- O-precovered Mo(110) (θ = 0.5 ML, threefold hollows, 2×1 structure), HfCl4 adsorbed on a full inhibitor layer of aniline (bound by aniline → C6H6N* + ½ H2; 3.9 per nm²), less one molecule per cell,, 1.82 nm² periodic slab model: r²SCAN+rVV10 (remark: not checked against measurements; it binds more strongly between the inhibitors) ΔE_ads for the molecularly adsorbed state (negative = stable) -0.67 eV
- TiN(111), with a full layer of O in the places of the next N, and H on one O in three, carrying the product of O-H* + CoCp2 → O-Co(C5H5)* + CpH, H2 adsorbed, 0.93 nm² periodic slab model: r²SCAN+rVV10 (remark: not checked against measurements; the precursor's own reaction is doubtful) ΔE_ads for the molecularly adsorbed state (negative = stable) -0.10 eV
- clean W(110), MoF6 adsorbed on a full inhibitor layer of aniline (bound by aniline → C6H6N* + ½ H2; 2.7 per nm²), 1.48 nm² periodic slab model: optB88-vdW//r²SCAN+rVV10 (remark: not checked against measurements) ΔE_ads for the molecularly adsorbed state (negative = stable) -2.14 eV
- clean Ru(0001), tetrakis(dimethylamido)hafnium adsorbed on a full inhibitor layer of 1,3-diisopropylimidazol-2-ylidene (bound by IiPr → C9H15N2* + ½ H2; 1.9 per nm²), less one molecule per cell,, 1.57 nm² periodic slab model: rev-vdW-DF2//r²SCAN+rVV10 (remark: not checked against measurements; it binds more strongly between the inhibitors) ΔE_ads for the molecularly adsorbed state (negative = stable) -0.97 eV
- α-cristobalite SiO2(101) with 4.9 Si-H per nm², tetrakis(ethylmethylamido)hafnium adsorbed, 1.63 nm² cell: ωB97M-V//r²SCAN+rVV10 (remark: not checked against measurements) ΔE_ads for the molecularly adsorbed state (negative = stable) -0.79 eV
- clean Cu(100), tetrakis(dimethylamido)hafnium adsorbed on a full inhibitor layer of aniline (bound by aniline → C6H6N* + ½ H2; 3.9 per nm²), 1.01 nm² periodic slab model: rev-vdW-DF2//r²SCAN+rVV10 (remark: not checked against measurements) ΔE_ads for the molecularly adsorbed state (negative = stable) -0.68 eV
- non-crystalline Al₂O₃ with 7.2 surface OH groups per square nanometer, MoO2Cl2 adsorbed on a full inhibitor layer of butylsilane (bound by SiH3(nBu) + H* → SiC4H11* + H2; 2.7 per nm²), 1.11 nm² periodic slab model: HSE06-D3(BJ)//r²SCAN+rVV10 (remark: not checked against measurements; one patch of a glass that a learned potential made; the slab has a lower form) ΔE_ads for the molecularly adsorbed state (negative = stable) -0.90 eV
- NH₂/NH-terminated amorphous Si₃N₄ (4.3 NH₂/nm², 4.3 NH/nm²), HfCl4 adsorbed on a full inhibitor layer of (3-aminopropyl)triethoxysilane (bound by APTES → SiC9H22NO3* + H*; 1.7 per nm²), 1.16 nm² periodic slab model: HSE06-D3(BJ)//r²SCAN+rVV10 (remark: not checked against measurements; one patch of a glass that a learned potential made; the reference layer relaxed to a lower form; the slab has a lower form) ΔE_ads for the molecularly adsorbed state (negative = stable) -2.14 eV
- bare amorphous HfO₂ surface, MoO2Cl2 adsorbed on a full inhibitor layer of aniline (bound by aniline → C6H6N* + H*; 1.7 per nm²), 1.19 nm² periodic slab model: optB88-vdW//r²SCAN+rVV10 (remark: not checked against measurements; one patch of a glass that a learned potential made) ΔE_ads for the molecularly adsorbed state (negative = stable) -1.52 eV
- wurtzite CoO(0001) with 5.7 bridging OH per nm² (a model of cobalt's native oxide), MoCl5 adsorbed on a full inhibitor layer of butylphosphonic acid (bound by BuPO3H2 → PC4H10O3* + H*; 2.8 per nm²), less one molecule per cell,, 1.40 nm² cell: rev-vdW-DF2//r²SCAN+rVV10 (remark: not checked against measurements; includes a rearrangement of the surface; its electronic state is in doubt; this method nearly closes the oxide's gap) ΔE_ads for the molecularly adsorbed state (negative = stable) -1.65 eV
- amorphous TiO2 with 4.1 OH per nm², TiCl4 adsorbed on a full inhibitor layer of acetylacetone (enol) (bound by Hacac + OH* → C5H7O2* + H2O; 2.0 per nm²), less one molecule per cell,, 1.46 nm² cell: ωB97M-V//r²SCAN+rVV10 (remark: not checked against measurements; a better pose may have been missed; one patch of a glass that a learned potential made) ΔE_ads for the molecularly adsorbed state (negative = stable) -1.00 eV
- Si(100)-(2×1) surface with one NH₂ and one H per dimer and all NH₂ groups aligned on one side of the row, MoO2Cl2 adsorbed on a full inhibitor layer of butanethiol (bound by BuSH + NH2* → C4H9S* + NH3; 3.4 per nm²), 1.18 nm² periodic slab model: optB88-vdW//r²SCAN+rVV10 (remark: not checked against measurements) ΔE_ads for the molecularly adsorbed state (negative = stable) -0.51 eV
- a-MoO₃ with 4.1 OH/nm² (Mo native oxide model), MoO2Cl2 adsorbed on a full inhibitor layer of ethanol (bound by EtOH + OH* → C2H5O* + H2O; 3.4 per nm²), less one molecule per cell,, 1.46 nm² periodic slab model: rev-vdW-DF2//r²SCAN+rVV10 (remark: not checked against measurements; one patch of a glass that a learned potential made) ΔE_ads for the molecularly adsorbed state (negative = stable) -0.70 eV